formula; space group; system; method; remark; result; experiment
TiSnPtSe6; P312; at 1.5 GPa; SCAN+rVV10; doubtful: the gap is so narrow that the bands may be crossed or inverted; calculated smallest direct gap 0.317 eV; -
Al₂SSe₂; #44; -; DFT-PBEsol; -; calculated smallest direct gap 2.080 eV; -
ordered In₀.₅Ga₀.₅S₀.₇₅Se₀.₂₅; #160; (0001) plane strained biaxially by -1%; r²SCAN0; -; calculated smallest direct gap 2.770 eV; -
ordered Sn₀.₁₂₅Si₀.₈₇₅; #38; uniaxial strain ∥ [001]: +2.25%; B3PW91; -; calculated smallest direct gap 1.487 eV; -
B₃P₂N; #156; -; DFT-r2SCAN; -; calculated smallest direct gap 1.131 eV; -
PdGeS₄; #10; -; r²SCAN+rVV10; -; calculated smallest direct gap 0.914 eV; -
Au8OF6; R-3; -; DFT-HSE06; doubtful; calculated smallest direct gap 1.270 eV; -
ordered Cs₀.₇₅K₀.₂₅LiO; #1; -; DFT-HSE06; -; calculated smallest direct gap 2.814 eV; -
MgLa2TiO6; C2/m; -1.2% uniaxial strain along [001]; DFT-PBEsol; -; calculated smallest direct gap 3.414 eV; -
Cu2ZnSnS3Se; P1; -1% uniaxial strain along [010]; DFT-HSE06; -; calculated smallest direct gap 1.203 eV; -
Hg3NI3; Pm; -; AM05; doubtful: the gap is so narrow that the bands may be crossed or inverted; calculated smallest direct gap 0.159 eV; -
Li2HgSiTe4; I-42m; -; DFT-HSE06; -; calculated smallest direct gap 1.612 eV; -
HgMg3Te4; Amm2; -; DD-RSH-CAM; -; calculated smallest direct gap 2.127 eV; -
Pb₃SnTe₄; #65; -; GW (G0W0@r²SCAN); -; calculated smallest direct gap 0.585 eV; -
Ba2MgS3; P-3m1; -; DFT-PBEsol; -; calculated smallest direct gap 2.311 eV; -
Na₂ThP₂; #164; uniaxial strain ∥ [0001]: +3%; DFT-r2SCAN; -; calculated smallest direct gap 1.952 eV; -
8H-SiC; P63mc; at 2.5 GPa; DD-RSH-CAM; -; calculated smallest direct gap 4.122 eV; SiC (cubic, F-43m) at ambient pressure: smallest direct gap 6.0 eV (300 K)
Y₂Sc₃In₂N₇; #160; (0001) plane strained biaxially by -1.5%; DFT-HSE06; -; "calculated smallest direct gap 2.172 eV; energy relative to the unstrained cell 8.155 meV/atom; mean in-plane stress, positive in tension -7.114 GPa"; -
Rb₂Na₂ThO₄; #12; -; r²SCAN+D4; -; calculated smallest direct gap 2.496 eV; -
BaGeAs2O8; C2/m; -3% biaxial strain in the (001) plane, other dimensions held; HSE12s; -; calculated smallest direct gap 5.766 eV; -
Cs₂CaMgP₂; #115; -; mTASK; -; calculated smallest direct gap 3.629 eV; -
AlIn₂AuO₆; #2; -; r²SCAN0+SOC; -; calculated smallest direct gap 4.747 eV; -
NaLi₂BiCl₆; #146; keeping the NaLi₂BiBr₆ lattice; DFT-PBEsol; -; calculated smallest direct gap 3.911 eV; -
ordered Cs₁.₅Rb₀.₅AuP; #6; (001) plane strained biaxially by -1.5%; DFT-HSE06; -; calculated smallest direct gap 1.387 eV; -